PET-MAD-S 1.6 (machine-learned potential) predicts that Si4C3Ge [Pmm2] (-1% biaxial strain in the (001) plane) has a minimum optical phonon frequency ω_min at the Γ point (imaginary modes negative) of 163.5 cm^-1.
DFT (r2SCAN) predicts that monoclinic Al₂Ga₂NP₃ [No. 5] has a cell volume per atom of 17.5 Å3/atom.
DFT-PBEsol predicts that cubic Na₈SeS₃ [No. 221] has a S-wave velocity of the polycrystalline material of 2.894 km s⁻¹ and an elastic-constant Debye temperature T_D of 333.7 K.
r²SCAN+rVV10 predicts that monoclinic Sn₂Zn₃SiP₆ [No. 5] has an E_f of -0.29 eV atom⁻¹.